Compound, Space group, System, Functional, Remark, Result
CrIrGa2, Fm-3m, "Si dopant on a Ga site, 1 in 16", r²SCAN, -, lattice constant a 6.079 Å; mean distance from the doped site to its 8 nearest neighbours 2.568 Å; change in volume per atom -0.082 %
TaTe2Br2, C2/m, "As dopant on a Te site (4-fold site), 1 in 16", SevenNet-0 (machine-learned potential), doubtful: it includes the strain energy of another functional's geometry, substitution energy 0.1 eV